First-principles data

Heusler Pd2LiGe, neutral vacant Ge site (VGe), 32-atom cell, chemical potentials of the pure elements by DFT (PBEsol) (remark: doubtful) → formation energy 2.29 eV
hexagonal delafossite CuScO2, neutral vacant O site (VO), 32-atom cell, chemical potentials of the pure elements by DFT (PBE) → formation energy 5.26 eV
SiGe7 (space group Pmm2, No. 25), neutral native Ge interstitial (Ge_i), 32-atom supercell, Si-rich conditions by vdW-DF (remark: doubtful: it includes the strain energy of another functional's geometry) → formation energy 4.48 eV
mitrofanovite Pt3Te4, neutral vacant Te site (VTe) (site 1 of 2), 28-atom supercell, Te-rich conditions by DFT (PBE) → formation energy 2.08 eV
TiGeO4 (space group P-421m), neutral Ge vacancy, 24-atom cell, from the pure elements by r2SCAN meta-GGA → formation energy 11.21 eV
GaIn3AsSb3 (space group Pmm2, No. 25), neutral vacant Ga site (VGa), 32-atom cell, chemical potentials of the pure elements by DFT (PBEsol) → formation energy 2.21 eV
PtSnSSe3 (space group P3m1, No. 156), neutral native S interstitial (S_i), 24-atom cell, chemical potentials of the pure elements by DFT (PBE) (remark: doubtful: it includes the strain energy of another functional's geometry) → formation energy 2.29 eV
In3As2Sb (space group P3m1, No. 156), neutral Sb-on-In antisite (SbIn) (next to 4 As), 24-atom cell, chemical potentials of the pure elements by PET-OMat-S (machine-learned potential) → formation energy 1.22 eV
Mo2SeTe3 (space group P3m1, No. 156), neutral Se-on-Mo antisite (SeMo) (next to 3 Se and 3 Te), 24-atom cell, chemical potentials of the pure elements by r2SCAN+rVV10 (remark: doubtful: it includes the strain energy of another functional's geometry) → formation energy 4.51 eV
AuCuAl4 intermetallic (space group I422, No. 97), neutral Al-on-Au antisite (AlAu), 24-atom cell, chemical potentials of the pure elements by DFT (PBE) (remark: doubtful: it includes the strain energy of another functional's geometry) → formation energy 0.78 eV
Si9Ge3N16 (space group P1, No. 1), neutral vacant N site (VN) (site 8 of 16), 28-atom cell, chemical potentials of the pure elements by MACE-MPA-0 (machine-learned potential) → formation energy 4.58 eV
AlP (space group Imm2), neutral Al vacancy, under -1% of biaxial strain in the (110) plane, 32-atom cell, Al-rich by DFT (PBE) (remark: doubtful: it includes the strain energy of another functional's geometry) → formation energy 5.04 eV
Ti2CSn MAX phase, neutral native Ti interstitial (Ti_i), 32-atom cell, chemical potentials of the pure elements by DFT (PBEsol) (remark: doubtful: it includes the strain energy of another functional's geometry) → formation energy 5.54 eV
iridium platinum nickel silicide IrPt2Ni5Si8 (space group Pm, No. 6), neutral Pt-on-Ni antisite (PtNi) (site 2 of 5), 32-atom cell, chemical potentials of the pure elements by SevenNet-l3i5 (machine-learned potential) → formation energy -0.40 eV
tungsten molybdenum silicide W2MoSi6 (space group Fmmm, No. 69), neutral vacant Si site (VSi) (next to 1 Mo, 5 Si and 4 W), 27-atom cell, chemical potentials of the pure elements by MACE-MPA-0 (machine-learned potential) → formation energy 1.97 eV
tantalum cobalt nitride Ta4Co2N (space group Fd-3m, No. 227), neutral interstitial H atom (H_i), 28-atom cell, chemical potentials of the pure elements by DFT (PBE) → formation energy 0.07 eV